Computed values

Calculations on Ag2Cu3Ir (P-3m1) with PBEsol yield a lowest zone-centre optic mode frequency (negative when imaginary) of 44.37 cm⁻¹.